Calculated properties

* C16 FeZr₂, +1% uniaxial strain along [100]: PBEsol average DOS within approximately ±0.2 eV of the Fermi level 1.017 states/eV per atom, E_strained − E_unstrained 0.426 meV per atom, stress along the uniaxial loading direction (positive for tension) 0.688 GPa
* AlIn₂Lu (P4/mmm): LDA (VWN) (remark: doubtful: the k-mesh, or the interpolation on it, may be too coarse) average DOS within approximately ±0.2 eV of the Fermi level 0.458 states/eV per atom, Fermi-surface average of v_F 6.436 10⁵ m/s
* Ge₂ScSbTe₅ (R3m): r²SCAN+rVV10 (remark: doubtful) average DOS within approximately ±0.2 eV of the Fermi level 0.133 states/eV per atom
* Ti₂Sr₂Sb₂OF₂ (I4/mmm), on the lattice of Sr2Ti2As2OF2: PBEsol average DOS within approximately ±0.2 eV of the Fermi level 0.388 states/eV per atom
* TiWB3 (Cmcm): rSCAN average DOS within approximately ±0.2 eV of the Fermi level 0.365 states/eV per atom
* AlB2-type HfB2 (P6/mmm): PBEsol average DOS within approximately ±0.2 eV of the Fermi level 0.101 states/eV per atom
* ReMo₂S₆ (P3m1), at 1.5 GPa: PBE+D3(BJ) average DOS within approximately ±0.2 eV of the Fermi level 0.425 states/eV per atom, spin polarisation near the Fermi level 11.10 %
* Zn₄CuAs₃ (P6̄m2): PBEsol average DOS within approximately ±0.2 eV of the Fermi level 0.283 states/eV per atom
* NbTi₂Zr₂N₅ (C2/m): rev-vdW-DF2 average DOS within approximately ±0.2 eV of the Fermi level 0.397 states/eV per atom
* SrPbNb2O6 (P4/mmm): r²SCAN average DOS within approximately ±0.2 eV of the Fermi level 0.310 states/eV per atom
* CuO (P4₂/mmc): r²SCAN average DOS within approximately ±0.2 eV of the Fermi level 0.546 states/eV per atom, Fermi-surface average of v_F 3.013 10⁵ m/s
* InLiCs₂I₆ (P4/mmm): PBEsol (remark: doubtful) average DOS within approximately ±0.2 eV of the Fermi level 0.149 states/eV per atom